Computed values

InGaZnO4 (P2/m), Re on Ga's site, with its cations ordered, net spin 2 μB at charge +2 and 3 μB at charge +1 by DD-r²SCAN → transition level above valence band (+2/+1) 3.25 eV, transition level below conduction band (+2/+1) 0.83 eV
polar o-HfO2 with 9.38% of the cations replaced by Pb and 4.69% of the O sites left vacant as compensation, cell relaxed to zero stress, single Hf29Pb3O61 SQS, lowest-energy polarization inversion path found with no imposed uniformity, 32 f.u. by r2SCAN meta-GGA (remark: not checked against measurements) → switching barrier 56.3 meV per formula unit
(0001) facet of LaF3, ligand transfer F* + SiHCl(CH3)2 → Cl* + SiHF(CH3)2, which hands Cl to a top La atom (originally bonded to 9 F), 1.33 nm^2 surface supercell by rev-vdW-DF2//r²SCAN+rVV10 (remark: r2SCAN+rVV10 missed its lab check on barriers; includes a rearrangement after desorption) → overall barrier (largest rise from any state to a later one, desorption included) 0.61 eV
SiCl(ads) layer on C49-TiSi2(021) (Si-term., a < c < b), cell cross-section 1.36 nm^2 by rev-vdW-DF2 (remark: not checked against measurements; the surface itself rearranges) → mean formation energy per adsorbate (5.2 per nm², against SiH4(g), HCl(g) and H2(g)) -1.36 eV, mean formation energy per adsorbate (8.1 per nm², against SiH4(g), HCl(g) and H2(g)) -1.24 eV
magnesium (Mg) (P6_3/mmc), slip by 1/3[-1-123] on the (11-22) plane by r2SCAN meta-GGA (remark: not checked against measurements) → unstable stacking fault energy (relaxed only along the normal) 618 mJ/m², fraction of the slip at the energy's maximum (relaxed only along the normal) 0.69, greatest restoring stress (relaxed only along the normal) 5.38 GPa
N(CH3)4⁺-assisted Si–O cleavage by aqueous OH⁻ in the SiF3-OSiH3 model of SiO2, associative mechanism, 3 additional explicit waters, preformed etchant complex at 1 mol/L by PBE0-D3(BJ)/SMD//B3LYP-D4 (remark: this method missed its lab check) → Gibbs energy of the reactant complex relative to the separated reactants (25 °C) 30.6 kJ/mol, Gibbs energy of the first intermediate relative to the separated reactants (adduct, 25 °C) -74.2 kJ/mol, Gibbs energy of the second transition state relative to the separated reactants (Si-O forms, 25 °C) -38.5 kJ/mol, Gibbs energy of the second intermediate relative to the separated reactants (adduct, 25 °C) -44.6 kJ/mol, Gibbs energy of the third transition state relative to the separated reactants (2 H transfers, 25 °C) -5.3 kJ/mol, Gibbs energy of the third intermediate relative to the separated reactants (adduct, 25 °C) -22.1 kJ/mol
a-SiO2 (4.1 OH/nm²), reaction O-H* + AlMe3 → O-AlMe2* + CH4 (AlMe3 = trimethylaluminium), A = 1.45 nm², P = 10 Pa by transition-state theory on optB88-vdW//r²SCAN+rVV10 (remark: r2SCAN+rVV10 missed its lab check on sticking probabilities; one patch of a glass that a learned potential made; the slab has a lower form) → log10 of the net rate per site in s⁻¹, ignoring competing reactions (150 °C) 4.5, log10 of the net rate per site in s⁻¹, ignoring competing reactions (250 °C) 4.4, log10 of the net rate per site in s⁻¹, ignoring competing reactions (350 °C) 4.4, log10 of the net rate per site in s⁻¹, ignoring competing reactions (450 °C) 4.3
breaking of the Si–Ge bond in the SiGe model compound SiH2(GeH3)-GeH3 by the HO2⁻ ion (its O–O bond remaining unbroken) under aqueous conditions, 3 added explicit waters, c(etchant) = 1 mol/L, along the associative path by PBE0-D3(BJ)/SMD//B3LYP-D4 (remark: this method missed its lab check; the change with temperature is unreliable; ωB97M-V's barriers for Ge and SiGe are far above those from measured etch rates) → log10 of the Eyring rate per bond in s⁻¹ (80 °C, 1 mol/L of etchant) 4.5
otherwise H-covered Si(110), band of the antisymmetric stretch of H bonded to two Si (one mode per cell) at the reacting site after the step Si2H5* → SiH* + SiH4(g) (at two bonded surface atoms (Si-Si2H5 and Si-H)), 1.3 nm² cell by DFT (PBEsol) (remark: the product may have lower forms) → harmonic wavenumber 1334 cm-1
gas-phase reaction [MoI5]2 → 2 MoI5 by PBE0-D3(BJ) (remark: not checked against measurements; a ground state's spin is unsure) → dissociation enthalpy at 298 K 67.9 kJ/mol, reaction entropy at 298 K and 1 bar 199 J/(mol K)
CH3CCC(CH3)O on the (110) surface of molybdenum by detailed balance with unit sticking on rev-vdW-DF2 (remark: this method missed its lab check on binding energies) → log10 of the desorption rate constant in s⁻¹ (200 °C) -32.3, log10 of the desorption rate constant in s⁻¹ (300 °C) -23.1, log10 of the desorption rate constant in s⁻¹ (400 °C) -16.8
the gas-phase dissociative ionization e⁻ + SiHFCl2 → SiFCl2⁺ + H + 2 e⁻ by r²SCAN-D4//ωB97X-D3(BJ) (remark: not checked against measurements) → thermochemical threshold energy at 0 K 12.07 eV
tantalum nitride (TaN) (P-6m2), ruthenium incorporated on the nitrogen sublattice by r2SCAN meta-GGA → Bader charge of Ru -1.08 e, magnetic moment of Ru 0.0 μB, relaxation volume 16.4 Å³, shortest Ru-Ta distance 2.30 Å, shortest Ru-N distance 2.71 Å
gas-phase dissociative electron attachment e⁻ + Hf(NMe2)3(OMe) → Hf(NMe2)2(OMe) + NMe2⁻ by ωB97M-V//ωB97X-D3(BJ) (remark: not checked against measurements) → thermochemical threshold energy at 0 K 3.63 eV
the aqueous cleavage of the Al-O bond of Al(OH)2(H2O)-OSi(OH)3 (a cluster model of a silicate of Al) by acetic acid, 3 further explicit waters, etchant at 1 mol/L, a path on which the metal first binds the new group by r²SCAN-D4/SMD//B3LYP-D4 (remark: this method missed its lab check; the change with temperature is unreliable; the metal has fewer neighbors than in many solids, so may react far more easily than its film; the metal may hold too few waters; ωB97M-V's barriers on metals are below measured ones; forms with a further bridge, which can be much lower, were left out) → log10 of the Eyring rate per bond in s⁻¹ (80 °C, 1 mol/L of etchant) 7.0
gaseous SbH2(SH)⁻, doublet, anion of: dihydrido(sulfanyl)antimony by ωB97X-D3(BJ) → Hirshfeld charge on the Sb atom -0.24 e, Hirshfeld charge on each lone H on the central Sb -0.09 e, Hirshfeld charge on the sulfanyl ligand -0.57 e, Hirshfeld spin population on the Sb atom 0.67, Hirshfeld spin population on each lone H on the central Sb 0.01, Hirshfeld spin population on the sulfanyl ligand 0.30